Calculated properties

At the r²SCAN level, triclinic RuSi₄P₄ [P1, No. 1] shows a highest phonon frequency of 534 cm-1, a highest longitudinal phonon frequency at gamma of 534 cm-1, a mean phonon frequency of 329 cm-1, a Debye temperature of the mean phonon frequency of 631 K, a widest phonon gap of 9 cm-1 and a zero point energy of 61.2 meV/atom.
At the r²SCAN level, tetragonal Ca₂PtN₂ [I4/mmm, No. 139] (remark: may be too low, without LO-TO splitting) shows a highest phonon frequency of 760 cm-1.